1. Rh3In5AlTe (Fmm2): GGA-PBEsol formation energy from the elements -0.4 eV per atom